Simulation summary

Q: What does r2SCAN+rVV10 give for in-plane O_S + V_S pair in a suspended 2H-MoS2 monolayer (remark: a lower bound, as the guest's own compounds aren't counted; not checked against measurements)?
A: The E^f(q = 0) at the Mo-rich limit, O chemical potential set by gaseous O2 is -1.19 eV and the E^f(q = 0) at the S-rich limit, O chemical potential set by gaseous O2 is 1.59 eV.

Task: estimate the hybrid DFT (HSE06) result for substitutional nitrogen on the inner sulfur sublattice of a free-standing TiS3 monolayer (remark: a lower bound, as the guest's own compounds aren't counted; not checked against measurements).
Answer: E^f(q = 0) at the Ti-rich limit, N chemical potential set by gaseous N2 1.14 eV and E^f(q = 0) at the S-rich limit, N chemical potential set by gaseous N2 2.64 eV

Task: estimate the rev-vdW-DF2 result for Sb_In defect in a free-standing InSe monolayer (remark: its spin or shape changed in this method; not checked against measurements).
Answer: q = 0 formation energy w.r.t. solid Sb and solid In 1.73 eV

Task: estimate the hybrid DFT (HSE06) result for substitutional Ag on the Pt site in freestanding 1T-PtSe2 monolayer (remark: a hybrid suits the metal reservoir poorly; a lower bound, as the guest's own compounds aren't counted; not checked against measurements).
Answer: formation energy at q = 0 under platinum-rich conditions with face-centered cubic silver as the Ag source 3.04 eV and formation energy at q = 0 under selenium-rich conditions with face-centered cubic silver as the Ag source 1.48 eV